Computed values

crystal	space group	functional	bulk modulus K [GPa]
Tl₄Cu₁₁Sn₃O₁₈	C2/m	r2SCAN+U+rVV10	62
Sr₄SnSe₂S₃	R-3m	r²SCAN	51